Calculated properties

TlHCO2 [Pnna], S at the O position, in equilibrium with the phases into which the crystal would decompose by r2SCAN with HSE06 band edges (remark: further charges may be stable) => defect formation energy at the valence band maximum (q = +1) 0.07 eV, defect formation energy at the valence band maximum (q = 0) 0.99 eV
MgCd3Se4 [P-43m], missing Mg atom, in the growth that favours it most by r2SCAN+rVV10 with HSE06 band edges => defect formation energy at the valence band maximum (q = +4) 2.04 eV, defect formation energy at the valence band maximum (q = +3) 1.46 eV, defect formation energy at the valence band maximum (q = +2) 1.32 eV, defect formation energy at the valence band maximum (q = 0) 2.44 eV, defect formation energy at the valence band maximum (q = -1) 2.81 eV, defect formation energy at the valence band maximum (q = -2) 4.01 eV
Cs2GeCl6 [Fm-3m], Cs vacancy, in the growth that favours it most by r2SCAN+rVV10 with HSE06 band edges => defect formation energy at the valence band maximum (q = +1) 1.57 eV, defect formation energy at the valence band maximum (q = 0) 2.09 eV, defect formation energy at the valence band maximum (q = -1) 3.66 eV
Li8Ta2O9 [P-1], Cl at the O position, site 2i at 0.42 0.36 0.06, in the growth that favours it most by r2SCAN with HSE06 band edges (remark: further charges may be stable) => defect formation energy at the valence band maximum (q = +1) -2.24 eV, defect formation energy at the valence band maximum (q = 0) 2.29 eV
titanite (CaTiSiO5) [C2/c], H in an interstitial position, in the growth that favours it most by r2SCAN with HSE06 band edges (remark: further charges may be stable) => defect formation energy at the valence band maximum (q = +1) -2.53 eV, defect formation energy at the valence band maximum (q = 0) 1.36 eV, defect formation energy at the valence band maximum (q = -1) 6.74 eV
Ag2Ti4O9 [C2/m], Ag self-interstitial, in equilibrium with the phases into which the crystal would decompose by r2SCAN with HSE06 band edges => defect formation energy at the valence band maximum (q = +3) -0.05 eV, defect formation energy at the valence band maximum (q = +1) -0.97 eV, defect formation energy at the valence band maximum (q = 0) 2.08 eV
Cd4Te2SeS [I-42m], N at the S position, in the growth that favours it most by r2SCAN+rVV10 with HSE06 band edges => defect formation energy at the valence band maximum (q = 0) 3.35 eV, defect formation energy at the valence band maximum (q = -1) 3.43 eV
Mg4ZrN4 [P-1], missing Zr atom, in the growth that favours it most by r2SCAN with HSE06 band edges (remark: further charges may be stable) => defect formation energy at the valence band maximum (q = +4) 0.85 eV, defect formation energy at the valence band maximum (q = +3) 1.61 eV, defect formation energy at the valence band maximum (q = +2) 2.27 eV, defect formation energy at the valence band maximum (q = +1) 3.61 eV, defect formation energy at the valence band maximum (q = 0) 5.69 eV, defect formation energy at the valence band maximum (q = -1) 7.60 eV